First-principles data

When Ba3La3AlGa2Si3 in C2 (on the lattice of Ca3La3AlGa2Si3) is calculated with HSE, the D(E) averaged from about 0.4 eV below to about 0.4 eV above EF is 0.429 states/eV per atom.
We ran vdW-DF3-opt1 on Be2SnSiP4 in I-4 and found that its harmonic mean of the directional hole effective masses is 0.261 m_0.
When KMg4Sb3 in R-3m is calculated with r2SCAN+D3(BJ), the calculated energy gap is 0.96 eV.
We ran PET-OMAD-S (machine-learned potential) on LaScSi in P4/nmm and found that its formation enthalpy is -0.60 eV atom⁻¹.
We ran GFN1-xTB (tight binding) on h-boron nitride ([0001]–[1-100] shear strain: +1.5%) and found that its lowest optical phonon frequency at Γ (imaginary shown as negative) is 11.45 cm-1.
When ordered Sr0.75Ca0.25O in Pm-3m (uniaxially strained by -1% along [001]) is calculated with mBEEF, the E_strained − E_unstrained is 0.952 meV per atom and the applied uniaxial stress (σ > 0 for tension) is -1.785 GPa.
We ran GGA-PBEsol on Ca2ZnCd3Ga2Al2 in C2 (+0.75% shear strain between [001] and [010]) and found that its calculated energy gap is 0.00 eV.
When titanium(IV) nitride in C2/m is calculated with PET-OMAD-S (machine-learned potential), the volume per atom is 10.4 Å³/atom.
We ran r²SCAN on MgCd3HgSe5 in R3m (remark: without LO-TO splitting) and found that its ω_max(Γ) is 298 cm-1.
We ran GGA-PBEsol on BaMgO2 in P4/nmm and found that its static k value is 22.0.
We ran r2SCAN+rVV10 on Ru3NiSi2 in P-4m2 and found that its calculated energy gap is 0.00 eV.
We ran AM05 on Mo2Co3Ni in P-6m2 and found that its total magnetic moment per atom is 0.54 μB per atom.